Computed values

Formula; Space group; Method; Result
Pd2Hf; I4/mmm; r²SCAN; nearest-neighbour bond length d(Hf–Pd) 2.79 Å
Fe2LaSiC; Cmcm; r²SCAN; "nearest-neighbour bond length d(Fe–C) 1.87 Å; nearest-neighbour bond length d(Fe–Si) 2.45 Å; nearest-neighbour bond length d(La–C) 2.69 Å"
LuNi2B2; C2/c; r²SCAN; "nearest-neighbour B–B distance 1.74 Å; nearest-neighbour bond length d(Ni–B) 1.99 Å; nearest-neighbour bond length d(Lu–B) 2.65 Å"
Ga2IrZr; Cmcm; r²SCAN; "nearest-neighbour bond length d(Ir–Ga) 2.53 Å; nearest-neighbour bond length d(Zr–Ir) 2.78 Å"
C9H12N8; P-1; r2SCAN+rVV10; "nearest-neighbour bond length d(H–N) 1.02 Å; nearest-neighbour bond length d(C–H) 1.08 Å; nearest-neighbour bond length d(C–N) 1.17 Å"
Co4V3B7; Cmcm; r²SCAN; "nearest-neighbour B–B distance 1.69 Å; nearest-neighbour bond length d(Co–B) 1.95 Å; nearest-neighbour bond length d(V–B) 2.24 Å"
Cs2RbVBr6; Fm-3m; r2SCAN+U+rVV10; "nearest-neighbour bond length d(V–Br) 2.54 Å; nearest-neighbour bond length d(Rb–Br) 3.16 Å; nearest-neighbour bond length d(Cs–Br) 4.04 Å"
Ag3Pd6Mn; P21/m; r²SCAN; "nearest-neighbour bond length d(Mn–Pd) 2.63 Å; nearest-neighbour bond length d(Pd–Ag) 2.74 Å; nearest-neighbour Pd–Pd distance 2.77 Å"
Pt4Mn3Nb2; C2/m; r²SCAN; "nearest-neighbour Mn–Mn distance 2.69 Å; nearest-neighbour bond length d(Mn–Pt) 2.74 Å; nearest-neighbour bond length d(Nb–Pt) 2.74 Å"
AlAgBa2S4; P21/c; r2SCAN+rVV10; "nearest-neighbour bond length d(Al–S) 2.23 Å; nearest-neighbour bond length d(Ag–S) 2.51 Å; nearest-neighbour bond length d(Ba–S) 3.13 Å"
CaPtAl9; P63/mmc; r²SCAN; "nearest-neighbour bond length d(Pt–Al) 2.56 Å; nearest-neighbour bond length d(Ca–Al) 3.35 Å"
UScKSe5; Cmcm; r2SCAN+rVV10; "nearest-neighbour Se–Se distance 2.37 Å; nearest-neighbour bond length d(Sc–Se) 2.68 Å; nearest-neighbour bond length d(U–Se) 2.89 Å; nearest-neighbour bond length d(K–Se) 3.36 Å"
Zn8Sc3Y; P3m1; r²SCAN; "nearest-neighbour Zn–Zn distance 2.57 Å; nearest-neighbour bond length d(Sc–Zn) 2.96 Å; nearest-neighbour bond length d(Y–Zn) 3.09 Å"
Cu3AsS; P21/m; r²SCAN; "nearest-neighbour bond length d(Cu–S) 2.29 Å; nearest-neighbour bond length d(Cu–As) 2.40 Å"
BaIrAsF; P4/nmm; r²SCAN; "nearest-neighbour bond length d(Ir–As) 2.47 Å; nearest-neighbour bond length d(Ba–F) 2.62 Å"
Ir4CaSi2; P42/mnm; r²SCAN; "nearest-neighbour bond length d(Ir–Si) 2.44 Å; nearest-neighbour bond length d(Ca–Si) 2.92 Å"
Pt8Zn2Al; C2/m; r²SCAN; "nearest-neighbour bond length d(Pt–Zn) 2.63 Å; nearest-neighbour bond length d(Pt–Al) 2.64 Å"
Cu4Lu3Si4; Immm; r²SCAN; "nearest-neighbour bond length d(Cu–Si) 2.41 Å; nearest-neighbour Si–Si distance 2.41 Å; nearest-neighbour bond length d(Lu–Si) 2.86 Å; nearest-neighbour bond length d(Lu–Cu) 2.89 Å"
TcFr3O3; P21/m; r2SCAN+rVV10; "nearest-neighbour bond length d(Tc–O) 1.82 Å; nearest-neighbour bond length d(Fr–O) 3.03 Å"
AgLaRaTe3; Cmcm; r2SCAN+rVV10; "nearest-neighbour bond length d(Ag–Te) 2.82 Å; nearest-neighbour bond length d(La–Te) 3.18 Å; nearest-neighbour bond length d(Ra–Te) 3.55 Å"
Cs2CaAg2(SCN)6·2H2O; P21/c; r2SCAN+rVV10; "nearest-neighbour bond length d(O–H) 0.98 Å; nearest-neighbour bond length d(C–N) 1.17 Å; nearest-neighbour bond length d(C–S) 1.63 Å; nearest-neighbour bond length d(Ca–O) 2.38 Å; nearest-neighbour bond length d(Ag–S) 2.52 Å; nearest-neighbour bond length d(Cs–N) 3.27 Å"
Y3Ag2Al3; Cmcm; r²SCAN; "nearest-neighbour bond length d(Ag–Al) 2.62 Å; nearest-neighbour bond length d(Y–Al) 3.14 Å"
RhGeTe4; C2/m; r2SCAN+rVV10; "nearest-neighbour bond length d(Rh–Te) 2.65 Å; nearest-neighbour bond length d(Ge–Te) 2.77 Å"
Np2TlBr8; P-1; r2SCAN+rVV10; "nearest-neighbour bond length d(Np–Br) 2.87 Å; nearest-neighbour bond length d(Tl–Br) 3.34 Å"
Au3Ca3Ge; C2/m; r²SCAN; "nearest-neighbour bond length d(Au–Ge) 2.55 Å; nearest-neighbour Au–Au distance 2.82 Å; nearest-neighbour bond length d(Ca–Au) 3.03 Å"
MnCeCl6; C2/m; r2SCAN+U+rVV10; "nearest-neighbour bond length d(Mn–Cl) 2.52 Å; nearest-neighbour bond length d(Ce–Cl) 2.61 Å"
C16H18ClNO3; P21; r2SCAN+rVV10; "nearest-neighbour bond length d(H–O) 0.98 Å; nearest-neighbour bond length d(H–N) 1.04 Å; nearest-neighbour bond length d(C–H) 1.08 Å; nearest-neighbour bond length d(C–O) 1.25 Å; nearest-neighbour C–C distance 1.39 Å; nearest-neighbour bond length d(C–Cl) 1.74 Å"
K4CePu3O12; P-1; r²SCAN; "nearest-neighbour bond length d(Pu–O) 2.00 Å; nearest-neighbour bond length d(Ce–O) 2.20 Å; nearest-neighbour bond length d(K–O) 2.95 Å"
SnAg2Te3; Fdd2; r2SCAN+rVV10; "nearest-neighbour bond length d(Ag–Te) 2.73 Å; nearest-neighbour bond length d(Sn–Te) 2.74 Å"
V2Rh9Cu; P4/mmm; r²SCAN; "nearest-neighbour bond length d(V–Rh) 2.59 Å; nearest-neighbour Rh–Rh distance 2.65 Å; nearest-neighbour bond length d(Rh–Cu) 2.67 Å"
TlSr4Sb3O; I4/mcm; r2SCAN+rVV10; "nearest-neighbour bond length d(Sr–O) 2.39 Å; nearest-neighbour Sb–Sb distance 2.93 Å; nearest-neighbour bond length d(Tl–Sb) 3.32 Å; nearest-neighbour bond length d(Sr–Sb) 3.38 Å"
GdLiK2Cl6; Fm-3m; r2SCAN+rVV10; "nearest-neighbour bond length d(Li–Cl) 2.49 Å; nearest-neighbour bond length d(Gd–Cl) 2.63 Å; nearest-neighbour bond length d(K–Cl) 3.62 Å"